Relaxed structures from a DFT study of a Si vacancy near the interface of nitrided SiO2 on Si0.75Ge0.25(110) strained to Si

They can include metastable forms and reference structures, such as a clean host or a free molecule. Learned potentials proposed many of the starting structures, and made any amorphous part.

A periodic cell (Ge24H4N8O68Si130), relaxed in HSE06:
234
Lattice="10.8886 0 0 0 11.5491 0 -0.7137 -0.4219 31.6983" pbc="T T T"
Si 1.355 7.731 0.538
Si 2.518 5.598 0.7
Si 7.747 1.714 0.881
Si 2.823 9.491 0.906
Si 7.964 5.454 0.958
Si 6.694 7.432 0.962
Si 1.255 11.299 1.028
Si 6.549 11.275 0.961
Si 2.357 1.838 1.097
Si 1.072 3.806 1.117
Si 7.967 9.391 1.075
Si 6.506 3.643 1.161
Ge 10.808 7.541 2.649
Si 9.316 1.709 2.72
Si 3.771 5.66 2.77
Si 9.323 5.636 2.857
Ge 5.307 7.467 2.924
Si 3.957 9.432 2.929
Si 9.354 9.439 2.946
Si 10.719 11.349 2.917
Si 5.237 11.353 2.917
Si 3.787 1.669 2.965
Ge 5.093 3.678 3.014
Si 10.588 3.688 2.961
Si 7.962 1.725 4.683
Si 1.13 3.687 4.814
Si 6.652 3.673 4.814
Si 2.489 5.595 4.752
Si 7.996 5.616 4.813
Si 1.137 7.491 4.773
Ge 2.514 9.427 4.84
Si 6.612 11.369 4.827
Ge 2.446 1.702 4.913
Si 6.597 7.47 4.928
Ge 7.998 9.395 4.911
Si 1.06 11.323 4.901
Ge 9.273 1.723 6.705
Si 5.311 3.685 6.712
Si 3.89 5.551 6.684
Ge 3.914 1.747 6.841
Ge 10.695 3.701 6.782
Si 9.315 5.641 6.76
Si -0.119 7.471 6.801
Si 5.206 7.488 6.827
Si 3.902 9.436 6.802
Si 5.285 11.338 6.78
Si 10.599 11.284 6.813
Si 9.302 9.339 6.921
Si 7.934 1.756 8.695
Si 1.184 3.638 8.724
Si 6.566 3.671 8.664
Ge 7.914 5.633 8.708
Si 2.551 9.406 8.729
Ge 1.122 11.328 8.723
Si 6.624 11.36 8.715
Si 2.489 1.714 8.757
Ge 2.799 5.391 8.838
Si 1.309 7.425 8.762
Si 7.86 9.36 8.822
Si 6.365 7.453 8.89
Ge 4.946 3.909 10.405
Si 9.313 1.829 10.607
Si -0.145 3.71 10.637
Si -0.129 7.62 10.632
Ge 5.243 -0.132 10.671
Si 10.639 -0.117 10.674
Si 3.823 1.808 10.662
Ge 9.374 5.672 10.66
Si 3.822 9.483 10.699
Si 9.322 9.49 10.664
Si 4.912 7.413 10.907
Ge 2.848 6 12.312
Si 7.856 1.926 12.444
Si 6.425 3.839 12.421
Si 1.352 3.918 12.446
Si 1.146 -0.001 12.569
Si 6.595 -0.025 12.644
Si 2.541 1.888 12.621
Ge 7.901 5.716 12.611
Si 1.174 7.726 12.579
Si 6.505 7.65 12.622
Ge 7.95 9.551 12.629
Si 2.502 9.651 12.616
Si -0.125 3.898 14.347
Ge 9.288 1.983 14.384
Si 5.228 3.758 14.431
Ge -0.223 -0.033 14.505
Si 9.345 5.741 14.526
Ge 3.965 5.769 14.48
Si -0.2 7.663 14.507
Si 3.905 9.645 14.524
Si 5.301 -0.034 14.628
Si 3.873 1.846 14.588
Si 5.289 7.743 14.599
Si 9.324 9.565 14.597
Si 1.121 3.809 16.303
Si 2.498 5.682 16.334
Si 6.537 3.778 16.352
Ge 1.275 7.702 16.388
Si 2.56 9.696 16.432
Si 1.078 -0.029 16.519
Si 2.431 1.894 16.477
Ge 7.967 1.903 16.454
Ge 7.929 5.716 16.476
Si 6.708 7.756 16.45
Si 6.622 -0.098 16.633
Si 8.107 9.61 16.618
Si 3.933 5.716 18.143
Si 5.22 7.648 18.198
Si 5.209 3.783 18.263
Si -0.142 3.85 18.254
Si 9.46 5.776 18.288
Si 3.744 1.848 18.421
Si 9.352 1.96 18.389
Si 0.001 7.587 18.359
Si 3.794 9.467 18.419
Si -0.249 0.015 18.511
Si 5.094 -0.026 18.519
Si 9.497 9.467 18.584
O 0.955 4.034 19.486
O 6.323 4.059 19.481
H 8.468 2.042 19.584
O 3.207 5.911 19.608
O 2.756 8.98 19.622
O 5.904 7.561 19.685
O 0.719 0.305 19.806
O 9.086 5.987 19.902
O 8.632 9.111 19.947
O 5.635 0.468 20.049
N 0.667 7.163 19.959
N 3.165 1.459 20.081
Si 1.876 8.139 20.719
Si 1.669 1.106 20.829
Si 10.301 6.404 20.933
Si 4.622 1.341 21.019
Si 1.061 3.978 21.11
Si 5.997 4.088 21.077
Si 3.458 5.748 21.202
Si 5.919 7.195 21.25
O 4.947 2.899 21.294
O 0.917 2.407 21.468
N 5.198 5.601 21.496
Si 8.549 8.52 21.461
O 2.522 4.494 21.621
O 1.132 9.298 21.581
O 7.438 7.372 21.686
N -0.205 4.946 21.794
O 7.323 3.6 21.883
N 2.85 7.23 21.869
O 9.844 7.638 21.888
O 2.006 0.17 22.091
O 5.173 8.34 22.124
O 8.294 9.816 22.365
O 4.683 0.709 22.499
O 8.248 0.956 22.524
Si 1.729 10.274 22.714
Si 7.801 2.474 22.976
Si 3.818 8.172 22.985
O 3.099 9.593 23.246
Si 8.056 11.075 23.321
Si 10.012 4.554 23.351
O 9.17 3.156 23.533
O 8.99 5.707 23.838
Si 5.519 0.795 23.884
O 6.48 2.148 23.923
O 0.692 10.449 23.903
O 6.55 11.092 23.926
O 0.465 4.492 24.269
O 4.219 7.594 24.448
O 9.076 10.893 24.55
O 6.734 6.844 24.731
O 4.43 0.673 25.09
Si -0.33 10.621 25.11
Si 8.15 6.163 25.151
Si 5.313 6.992 25.488
O 0.774 6.798 25.641
Si 0.911 5.166 25.66
O 4.779 5.544 25.906
O 9.03 7.282 25.91
O 0.062 0.381 25.978
H 7.876 5.009 26.015
O -0.22 9.286 26.026
O 2.378 4.617 26.068
Si -0.383 7.713 26.37
Si 4.159 -0.07 26.508
O 5.026 10.141 26.534
O -0.242 4.708 26.703
Si 3.815 4.694 26.847
O 5.533 7.743 26.916
O 2.645 11.023 26.928
O 4.66 3.325 27.073
Si -0.415 0.76 27.473
O 8.996 0.102 27.625
O 4.709 0.845 27.704
O -0.442 2.337 27.734
Si 5.636 9.169 27.657
O 7.167 9.629 27.894
O -0.28 7.47 27.967
Si -0.183 3.887 28.076
Si 4.843 2.311 28.323
O 3.556 5.326 28.32
Si 1.93 10.699 28.363
O 0.648 0.109 28.513
O 1.514 9.159 28.628
Si 8.215 10.626 28.597
O 1.271 4.126 28.713
O 9.618 4.495 29.106
O 4.818 9.193 29.084
O 6.193 2.268 29.212
Si 0.696 7.862 29.189
O 3.633 2.699 29.302
O 9.343 9.707 29.289
Si 2.311 5.186 29.356
O 1.734 6.675 29.48
O 2.988 11.018 29.563
O 7.431 -0.028 29.685
O 8.588 2.359 30.021
Si 7.247 1.496 30.201
Si 4.012 9.966 30.278
Si 9.141 3.798 30.481
H 2.71 0.947 30.744
N -0.091 8.001 30.732
Si 9.682 9.308 30.81
Si 3.427 3.073 30.858
N 2.643 4.618 30.943
O 4.993 10.819 31.23
O 8.101 4.764 31.253
O 3.127 9.03 31.273
N 2.62 1.7 31.418
O -0.5 3.451 31.419
O 4.876 3.309 31.51
H 5.07 7.059 31.482
O 8.305 8.886 31.513
O -0.558 10.621 31.512

A periodic cell (Ge24H4N8O68Si130), relaxed in HSE06:
234
Lattice="10.8886 0 0 0 11.5491 0 -0.7137 -0.4219 31.6983" pbc="T T T"
Si 1.355 7.731 0.539
Si 2.517 5.598 0.7
Si 7.748 1.714 0.881
Si 2.823 9.491 0.907
Si 7.965 5.455 0.957
Si 6.694 7.432 0.957
Si 1.256 11.299 1.029
Si 6.55 11.275 0.961
Si 2.357 1.838 1.097
Si 1.072 3.805 1.116
Si 7.967 9.39 1.074
Si 6.506 3.643 1.161
Ge 10.808 7.542 2.65
Si 9.316 1.708 2.72
Si 3.771 5.66 2.769
Si 9.324 5.635 2.856
Ge 5.308 7.466 2.918
Si 3.958 9.431 2.929
Si 9.355 9.439 2.945
Si 10.719 11.349 2.917
Si 5.237 11.352 2.917
Si 3.788 1.668 2.964
Ge 5.093 3.678 3.013
Si 10.589 3.687 2.961
Si 7.96 1.725 4.681
Si 1.133 3.684 4.813
Si 6.652 3.673 4.812
Si 2.489 5.594 4.752
Si 7.997 5.615 4.811
Si 1.138 7.491 4.774
Ge 2.515 9.426 4.841
Si 6.612 11.368 4.827
Ge 2.448 1.699 4.912
Si 6.598 7.469 4.919
Ge 7.998 9.393 4.91
Si 1.06 11.322 4.9
Ge 9.27 1.722 6.704
Si 5.311 3.682 6.711
Si 3.89 5.549 6.684
Ge 3.915 1.743 6.842
Ge 10.696 3.697 6.779
Si 9.321 5.637 6.755
Si -0.118 7.469 6.801
Si 5.207 7.486 6.818
Si 3.903 9.435 6.803
Si 5.288 11.337 6.782
Si 10.596 11.285 6.81
Si 9.304 9.338 6.92
Si 7.937 1.755 8.698
Si 1.182 3.636 8.722
Si 6.567 3.669 8.662
Ge 7.921 5.626 8.702
Si 2.545 9.41 8.727
Ge 1.116 11.331 8.721
Si 6.628 11.358 8.718
Si 2.488 1.712 8.756
Ge 2.797 5.387 8.839
Si 1.31 7.424 8.763
Si 7.864 9.356 8.823
Si 6.378 7.445 8.868
Ge 4.946 3.905 10.402
Si 9.318 1.833 10.611
Si -0.137 3.716 10.642
Si -0.123 7.616 10.636
Ge 5.245 -0.13 10.672
Si 10.638 -0.117 10.676
Si 3.823 1.807 10.662
Ge 9.373 5.672 10.66
Si 3.802 9.51 10.7
Si 9.326 9.486 10.669
Ge 4.869 7.371 10.93
Si 7.856 1.929 12.444
Si 6.424 3.842 12.421
Si 1.367 3.943 12.45
Si 2.805 5.984 12.359
Si 1.141 0.003 12.575
Si 6.596 -0.023 12.645
Si 2.541 1.894 12.62
Ge 7.907 5.713 12.616
Si 1.193 7.702 12.582
Ge 7.955 9.556 12.633
Si 2.495 9.653 12.621
Si 6.523 7.651 12.652
Si -0.12 3.898 14.349
Ge 9.287 1.987 14.384
Si 5.221 3.765 14.427
Ge -0.225 -0.027 14.51
Si 9.351 5.739 14.53
Ge 3.943 5.772 14.455
Si -0.196 7.661 14.507
Si 3.907 9.649 14.523
Si 5.302 -0.032 14.628
Si 3.873 1.848 14.587
Si 5.283 7.741 14.606
Si 9.33 9.566 14.598
Si 1.124 3.809 16.305
Si 6.531 3.782 16.35
Si 2.501 5.682 16.332
Ge 1.277 7.702 16.389
Si 2.561 9.696 16.432
Si 1.079 -0.027 16.521
Si 2.433 1.894 16.478
Ge 7.963 1.908 16.453
Ge 7.929 5.716 16.476
Si 6.705 7.753 16.456
Si 6.624 -0.097 16.631
Si 8.106 9.607 16.616
Si 3.936 5.716 18.143
Si 5.221 7.649 18.203
Si 5.209 3.783 18.265
Si -0.142 3.85 18.254
Si 9.46 5.776 18.288
Si 3.746 1.847 18.421
Si 9.35 1.962 18.387
Si 0.001 7.587 18.359
Si 3.794 9.468 18.419
Si -0.25 0.016 18.511
Si 5.096 -0.026 18.519
Si 9.495 9.466 18.583
O 0.955 4.033 19.486
O 6.324 4.058 19.481
H 8.468 2.043 19.584
O 3.206 5.911 19.607
O 2.756 8.981 19.621
O 5.904 7.563 19.69
O 0.716 0.306 19.807
O 9.087 5.987 19.901
O 8.632 9.109 19.946
O 5.636 0.467 20.049
N 0.667 7.163 19.959
N 3.165 1.457 20.08
Si 1.876 8.139 20.718
Si 1.669 1.105 20.829
Si 10.302 6.404 20.933
Si 4.622 1.34 21.019
Si 1.061 3.978 21.11
Si 5.997 4.087 21.077
Si 3.458 5.748 21.2
O 4.947 2.898 21.293
Si 5.92 7.194 21.254
O 0.917 2.407 21.468
N 5.198 5.6 21.496
Si 8.549 8.52 21.461
O 2.522 4.494 21.62
O 1.133 9.298 21.581
O 7.439 7.371 21.689
N -0.205 4.946 21.794
O 7.323 3.599 21.884
N 2.851 7.23 21.868
O 9.844 7.638 21.888
O 2.004 0.17 22.091
O 5.174 8.338 22.129
O 8.294 9.816 22.363
O 4.683 0.709 22.499
O 8.248 0.956 22.524
Si 1.729 10.273 22.714
Si 7.801 2.473 22.976
Si 3.817 8.172 22.987
O 3.099 9.593 23.246
Si 8.056 11.074 23.32
Si 10.012 4.554 23.351
O 9.171 3.156 23.533
O 8.989 5.706 23.838
Si 5.519 0.794 23.884
O 6.48 2.147 23.924
O 0.691 10.445 23.904
O 6.551 11.091 23.925
O 0.465 4.493 24.268
O 4.217 7.594 24.451
O 9.076 10.892 24.55
O 6.734 6.843 24.732
O 4.43 0.672 25.09
Si -0.33 10.62 25.11
Si 8.149 6.162 25.151
Si 5.312 6.992 25.489
O 0.774 6.798 25.641
Si 0.911 5.166 25.66
O 4.78 5.543 25.907
O 9.029 7.282 25.91
O 0.062 0.381 25.978
H 7.876 5.008 26.015
O -0.221 9.286 26.028
O 2.378 4.617 26.069
Si -0.383 7.712 26.371
Si 4.159 -0.071 26.508
O 5.028 10.141 26.535
O -0.242 4.708 26.702
Si 3.815 4.694 26.848
O 5.534 7.743 26.917
O 2.645 11.02 26.927
O 4.66 3.324 27.074
Si -0.414 0.76 27.473
O 8.997 0.103 27.625
O 4.707 0.844 27.704
O -0.442 2.337 27.733
Si 5.638 9.169 27.658
O 7.168 9.628 27.896
O -0.281 7.468 27.968
Si -0.182 3.887 28.075
Si 4.842 2.309 28.324
O 3.556 5.326 28.321
Si 1.93 10.698 28.362
O 0.649 0.11 28.512
O 1.512 9.159 28.628
Si 8.217 10.626 28.597
O 1.271 4.126 28.713
O 9.62 4.495 29.106
O 4.819 9.194 29.085
O 6.192 2.265 29.213
Si 0.695 7.861 29.189
O 3.632 2.698 29.302
O 9.346 9.707 29.288
Si 2.311 5.186 29.356
O 1.734 6.675 29.481
O 2.988 11.017 29.563
O 7.432 -0.029 29.686
O 8.588 2.36 30.018
Si 7.248 1.496 30.201
Si 4.012 9.966 30.279
Si 9.141 3.798 30.481
H 2.709 0.946 30.745
N -0.091 8.001 30.733
Si 9.683 9.308 30.81
Si 3.426 3.073 30.859
N 2.642 4.618 30.943
O 4.993 10.82 31.23
O 8.101 4.764 31.252
O 3.127 9.031 31.273
N 2.619 1.7 31.418
O -0.501 3.448 31.419
O 4.874 3.309 31.511
H 5.075 7.059 31.473
O 8.304 8.888 31.511
O -0.557 10.622 31.512

A periodic cell (Ge24H4N8O68Si130, charge -1, net moment 1 μB), relaxed in HSE06:
234
Lattice="10.8886 0 0 0 11.5491 0 -0.7137 -0.4219 31.6983" pbc="T T T"
Si 1.342 7.812 0.547
Si 2.512 5.68 0.705
Si 7.735 1.805 0.901
Si 7.95 5.547 0.946
Si 6.685 7.533 0.929
Si 2.804 9.583 0.916
Si 1.234 11.391 1.033
Si 6.531 11.368 0.958
Si 2.333 1.928 1.107
Si 1.056 3.898 1.128
Si 7.96 9.491 1.055
Si 6.497 3.736 1.184
Ge 10.78 7.652 2.634
Si 9.293 1.832 2.754
Si 9.302 5.738 2.85
Si 3.761 5.77 2.764
Ge 5.294 7.583 2.883
Si 3.94 9.551 2.931
Si 9.34 9.563 2.925
Si 5.213 11.478 2.908
Si 10.7 11.473 2.921
Si 3.773 1.794 2.966
Ge 5.088 3.796 3.049
Si 10.583 3.802 2.981
Si 7.938 1.876 4.73
Si 2.482 5.731 4.745
Si 1.11 7.614 4.742
Si 6.583 -0.031 4.819
Si 1.127 3.816 4.838
Si 7.975 5.729 4.811
Ge 2.483 9.555 4.835
Ge 2.455 1.84 4.924
Si 6.603 3.811 4.895
Si 6.598 7.605 4.869
Ge 7.962 9.556 4.87
Si 1.053 11.481 4.897
Si 3.832 5.731 6.701
Si 9.304 5.741 6.747
Si 10.674 7.64 6.715
Si 5.27 -0.09 6.784
Si 10.602 -0.071 6.813
Ge 9.233 1.909 6.775
Ge -0.154 3.843 6.843
Si 5.239 3.851 6.81
Si 5.222 7.623 6.753
Si 9.311 9.542 6.833
Si 3.891 9.556 6.78
Ge 3.905 1.87 6.873
Si 1.188 7.603 8.619
Ge 1.142 -0.058 8.721
Si 6.615 -0.077 8.723
Ge 7.91 5.723 8.7
Si 6.521 7.663 8.718
Si 2.511 9.533 8.686
Si 7.953 9.531 8.747
Si 2.505 1.893 8.806
Si 7.828 1.925 8.764
Si 1.273 3.876 8.784
Si 6.401 3.876 8.841
Ge 2.79 5.816 8.885
Si 5.054 7.45 10.534
Si 9.299 1.829 10.611
Si -0.153 3.696 10.637
Si -0.12 7.61 10.583
Si 3.86 9.46 10.608
Ge 5.223 -0.12 10.677
Si 10.645 -0.115 10.666
Si 3.819 1.83 10.738
Ge 9.376 5.666 10.653
Si 9.342 9.491 10.653
Ge 4.908 3.967 10.859
Ge 2.837 5.414 12.274
Si 1.32 7.45 12.441
Si 7.92 1.797 12.511
Si 6.464 7.551 12.466
Si 2.551 9.444 12.549
Si 6.6 -0.119 12.642
Si 1.202 3.644 12.554
Si 6.55 3.7 12.595
Ge 7.918 5.66 12.615
Ge 7.938 9.445 12.596
Si 1.159 11.341 12.56
Si 2.503 1.692 12.665
Si -0.203 3.718 14.43
Si -0.1 7.496 14.411
Ge 9.294 1.78 14.462
Si 5.266 3.618 14.529
Ge 3.959 5.593 14.455
Si 9.364 5.638 14.523
Si 5.273 7.594 14.479
Si 9.361 9.39 14.54
Si 3.916 9.509 14.484
Ge -0.19 11.341 14.513
Si 5.306 -0.163 14.625
Si 3.881 1.719 14.606
Si 1.126 3.686 16.327
Si 2.519 5.552 16.332
Si 6.583 3.642 16.414
Ge 1.297 7.575 16.36
Si 6.677 7.623 16.373
Si 2.599 9.558 16.417
Si 1.114 -0.175 16.522
Ge 7.966 1.735 16.509
Si 2.438 1.769 16.489
Ge 7.939 5.613 16.468
Si 8.123 9.445 16.571
Si 6.626 11.291 16.634
Si 3.94 5.606 18.148
Si 5.23 7.534 18.17
Si -0.141 3.749 18.267
Si 5.237 3.685 18.288
Si 9.461 5.679 18.285
Si 0.014 7.481 18.339
Si 3.77 1.746 18.418
Si 9.376 1.834 18.417
Si 3.813 9.354 18.421
Si -0.218 -0.103 18.503
Si 5.107 -0.144 18.526
Si 9.503 9.354 18.557
O 0.954 3.968 19.499
O 6.345 3.98 19.509
H 8.524 1.892 19.637
O 3.217 5.823 19.616
O 5.961 7.43 19.642
O 2.759 8.892 19.623
O 0.747 0.199 19.805
O 9.09 5.905 19.903
O 8.642 9.027 19.935
N 0.671 7.082 19.958
O 5.645 0.37 20.059
N 3.183 1.383 20.083
Si 1.873 8.062 20.719
Si 1.683 1.028 20.817
Si 10.304 6.329 20.927
Si 4.638 1.261 21.019
Si 1.063 3.903 21.116
Si 6.007 4.019 21.096
Si 3.459 5.672 21.209
Si 5.931 7.117 21.218
O 4.971 2.817 21.311
O 0.922 2.326 21.458
N 5.202 5.532 21.507
Si 8.555 8.454 21.452
O 2.524 4.418 21.636
O 1.134 9.225 21.588
O 7.436 7.315 21.695
N -0.202 4.877 21.803
O 7.339 3.559 21.91
N 2.847 7.154 21.877
O 9.845 7.565 21.885
O 2.02 0.106 22.088
O 5.163 8.281 22.053
O 8.304 9.76 22.351
O 4.7 0.64 22.506
O 8.258 0.908 22.518
Si 1.739 10.211 22.706
Si 7.822 2.424 22.986
Si 3.833 8.118 22.955
O 3.114 9.536 23.226
Si 8.066 11.021 23.306
Si 10.022 4.509 23.363
O 9.192 3.102 23.554
Si 5.537 0.749 23.885
O 6.503 2.096 23.933
O 8.991 5.655 23.854
O 0.717 10.41 23.91
O 6.566 11.041 23.928
O 0.476 4.482 24.282
O 4.262 7.584 24.428
O 9.093 10.853 24.53
O 6.76 6.838 24.748
O 4.446 0.672 25.091
Si -0.313 10.615 25.103
Si 8.172 6.152 25.164
Si 5.338 7.007 25.497
O 0.796 6.815 25.639
Si 0.921 5.182 25.66
O 4.792 5.569 25.93
O 9.057 7.289 25.887
O 0.05 0.398 25.954
O -0.203 9.3 26.044
O 2.388 4.634 26.071
H 7.897 5.021 26.057
Si -0.365 7.725 26.372
Si 4.158 -0.042 26.518
O 5.018 10.167 26.552
O -0.24 4.746 26.701
Si 3.817 4.723 26.862
O 5.551 7.778 26.918
O 2.637 11.062 26.918
O 4.661 3.355 27.089
Si -0.426 0.796 27.448
O 8.979 0.154 27.604
O 4.702 0.881 27.711
O -0.443 2.375 27.709
Si 5.635 9.201 27.674
O 7.16 9.677 27.914
O -0.283 7.491 27.969
Si -0.19 3.923 28.074
Si 4.839 2.344 28.343
O 3.545 5.367 28.324
Si 1.919 10.74 28.353
O 0.635 0.15 28.49
O 1.504 9.201 28.613
Si 8.214 10.683 28.599
O 1.261 4.167 28.715
O 9.606 4.538 29.091
O 4.81 9.235 29.096
O 6.189 2.305 29.226
Si 0.685 7.91 29.191
O 3.632 2.746 29.317
O 9.361 9.773 29.27
Si 2.297 5.234 29.361
O 1.725 6.724 29.477
O 2.977 11.069 29.547
O 7.448 0.03 29.698
O 8.588 2.42 30.028
Si 7.251 1.552 30.225
Si 4.003 10.031 30.282
Si 9.126 3.868 30.482
H 2.671 1.013 30.747
N -0.098 8.072 30.729
Si 9.682 9.386 30.801
Si 3.413 3.134 30.872
N 2.629 4.679 30.945
O 8.077 4.84 31.231
O 4.983 10.904 31.214
O 3.111 9.11 31.279
N 2.594 1.766 31.42
O -0.516 3.546 31.427
H 5.097 7.162 31.422
O 4.851 3.373 31.539
O 8.289 8.982 31.481
O -0.563 10.702 31.5

A periodic cell (Ge24H4N8O68Si130, charge -2), relaxed in HSE06:
234
Lattice="10.8886 0 0 0 11.5491 0 -0.7137 -0.4219 31.6983" pbc="T T T"
Si 1.341 7.779 0.555
Si 2.514 5.648 0.705
Si 7.737 1.77 0.898
Si 6.693 7.495 0.948
Si 2.81 9.543 0.918
Si 7.958 5.51 0.958
Si 6.535 11.331 0.966
Si 1.244 11.355 1.037
Si 2.346 1.893 1.111
Si 1.062 3.859 1.129
Si 7.965 9.455 1.068
Si 6.497 3.702 1.177
Ge 10.788 7.608 2.65
Si 9.301 1.783 2.746
Si 3.765 5.728 2.756
Si 9.306 5.695 2.861
Ge 5.303 7.535 2.905
Si 3.948 9.501 2.933
Si 9.344 9.516 2.938
Si 5.22 11.429 2.917
Si 10.709 11.423 2.924
Si 3.777 1.746 2.973
Ge 5.092 3.751 3.04
Si 10.585 3.756 2.977
Si 7.948 1.818 4.718
Si 2.486 5.675 4.731
Si 1.126 3.766 4.835
Si 7.983 5.683 4.825
Si 1.12 7.562 4.762
Ge 2.498 9.501 4.843
Si 6.592 11.461 4.828
Ge 2.45 1.787 4.929
Si 6.619 3.756 4.877
Si 6.598 7.553 4.903
Ge 7.972 9.495 4.891
Si 1.06 11.415 4.903
Ge 9.262 1.833 6.75
Si 3.84 5.657 6.672
Si 5.268 3.789 6.79
Ge 10.731 3.79 6.84
Si 9.303 5.699 6.77
Si 5.211 7.56 6.789
Si 10.703 7.576 6.756
Si 3.896 9.505 6.799
Si 5.275 11.411 6.792
Si 10.602 11.396 6.813
Ge 3.909 1.823 6.871
Si 9.301 9.459 6.873
Ge 1.137 -0.11 8.722
Si 7.88 1.855 8.732
Ge 7.887 5.674 8.716
Si 1.239 7.525 8.667
Si 2.516 9.489 8.709
Si 6.629 11.419 8.725
Si 2.504 1.835 8.803
Si 1.28 3.825 8.766
Si 6.457 3.76 8.804
Si 6.418 7.564 8.824
Si 7.899 9.441 8.778
Ge 2.857 5.696 8.874
Si 9.321 1.836 10.611
Si -0.127 3.714 10.64
Si -0.12 7.614 10.606
Si 3.854 9.464 10.645
Si 10.639 -0.117 10.671
Si 3.857 1.794 10.709
Ge 4.876 3.943 10.684
Ge 9.374 5.667 10.656
Si 4.881 7.386 10.679
Si 9.331 9.484 10.656
Ge 5.23 11.401 10.675
Ge 2.922 5.702 12.233
Si 7.908 1.844 12.495
Si 6.494 3.72 12.499
Si 1.303 3.806 12.509
Si 1.264 7.543 12.513
Si 6.438 7.576 12.495
Si 1.16 -0.118 12.566
Si 6.609 -0.09 12.638
Si 2.516 1.785 12.633
Ge 7.885 5.67 12.602
Si 2.518 9.525 12.572
Ge 7.927 9.464 12.607
Ge 9.308 1.857 14.433
Si -0.162 3.789 14.375
Si -0.154 7.568 14.442
Ge -0.202 -0.147 14.511
Si 5.252 3.677 14.474
Ge 3.944 5.662 14.467
Si 9.351 5.675 14.507
Si 5.276 7.643 14.521
Si 3.911 9.557 14.492
Si 5.3 -0.113 14.616
Si 3.878 1.773 14.586
Si 9.337 9.456 14.561
Si 1.119 3.735 16.31
Si 2.51 5.599 16.339
Si 6.56 3.693 16.378
Ge 1.284 7.621 16.362
Si 6.687 7.675 16.396
Si 2.587 9.605 16.421
Si 1.106 -0.123 16.519
Si 2.434 1.819 16.474
Ge 7.968 1.802 16.481
Ge 7.934 5.65 16.46
Si 6.62 -0.192 16.626
Si 8.109 9.512 16.588
Si 3.929 5.649 18.146
Si 5.226 7.574 18.175
Si 5.222 3.725 18.269
Si -0.143 3.787 18.254
Si 9.456 5.715 18.278
Si 0.006 7.521 18.336
Si 3.758 1.785 18.409
Si 9.366 1.88 18.402
Si 3.808 9.396 18.415
Si -0.227 -0.058 18.499
Si 5.101 -0.097 18.515
Si 9.497 9.398 18.558
O 0.952 3.991 19.495
O 6.329 4.008 19.502
H 8.514 1.943 19.623
O 3.215 5.859 19.625
O 2.767 8.927 19.634
O 5.937 7.475 19.662
O 0.728 0.237 19.814
O 9.086 5.935 19.903
O 8.638 9.061 19.942
N 0.668 7.113 19.958
O 5.638 0.409 20.056
N 3.172 1.418 20.083
Si 1.874 8.088 20.713
Si 1.675 1.058 20.818
Si 10.302 6.357 20.921
Si 4.627 1.292 21.012
Si 1.061 3.929 21.11
Si 5.997 4.044 21.087
Si 3.457 5.7 21.212
Si 5.924 7.145 21.229
O 4.961 2.845 21.321
Si 8.553 8.475 21.45
O 0.92 2.357 21.47
N 5.198 5.557 21.515
O 2.519 4.447 21.64
O 1.132 9.247 21.588
O 7.433 7.338 21.699
N -0.204 4.903 21.8
O 7.33 3.576 21.903
N 2.843 7.181 21.882
O 9.841 7.587 21.888
O 2.012 0.132 22.091
O 5.165 8.3 22.086
O 8.303 9.774 22.362
O 4.69 0.662 22.5
O 8.252 0.924 22.519
Si 1.734 10.234 22.704
Si 7.811 2.441 22.977
Si 3.822 8.138 22.965
O 3.106 9.559 23.238
Si 8.06 11.038 23.307
Si 10.016 4.523 23.351
O 9.18 3.119 23.545
O 8.987 5.669 23.849
Si 5.527 0.762 23.877
O 6.494 2.111 23.929
O 0.706 10.424 23.905
O 6.559 11.057 23.925
O 0.465 4.482 24.279
O 4.241 7.592 24.441
O 9.083 10.872 24.538
O 6.746 6.837 24.743
O 4.44 0.666 25.088
Si -0.322 10.617 25.101
Si 8.16 6.153 25.157
Si 5.323 7.001 25.493
O 0.782 6.806 25.641
Si 0.91 5.173 25.66
O 4.782 5.559 25.92
O 9.041 7.285 25.894
O 0.055 0.389 25.961
H 7.884 5.016 26.043
O -0.214 9.292 26.031
O 2.38 4.626 26.067
Si -0.377 7.719 26.371
Si 4.158 -0.056 26.512
O 5.022 10.154 26.547
O -0.247 4.73 26.703
Si 3.812 4.71 26.855
O 5.545 7.763 26.918
O 2.64 11.041 26.918
O 4.656 3.341 27.08
Si -0.422 0.778 27.456
O 8.986 0.129 27.608
O 4.7 0.867 27.703
O -0.444 2.358 27.712
Si 5.636 9.187 27.671
O 7.164 9.656 27.906
O -0.292 7.486 27.968
Si -0.189 3.906 28.076
Si 4.838 2.329 28.336
O 3.547 5.349 28.319
Si 1.924 10.719 28.355
O 0.643 0.133 28.495
O 1.502 9.181 28.61
Si 8.215 10.66 28.601
O 1.267 4.145 28.704
O 9.611 4.516 29.099
O 4.812 9.214 29.091
O 6.191 2.288 29.214
Si 0.682 7.891 29.192
O 3.63 2.725 29.309
O 9.357 9.749 29.277
Si 2.299 5.212 29.358
O 1.722 6.701 29.46
O 2.984 11.043 29.547
O 7.438 0.01 29.686
O 8.584 2.395 30.018
Si 7.245 1.531 30.223
Si 4.005 10 30.286
Si 9.133 3.835 30.488
H 2.688 0.987 30.748
N -0.098 8.043 30.728
Si 9.684 9.358 30.808
Si 3.418 3.11 30.869
N 2.632 4.654 30.937
O 8.089 4.806 31.241
O 4.987 10.866 31.219
O 3.108 9.073 31.27
N 2.602 1.742 31.419
O -0.504 3.497 31.419
H 5.098 7.124 31.444
O 4.863 3.35 31.52
O 8.291 8.957 31.487
O -0.551 10.674 31.497
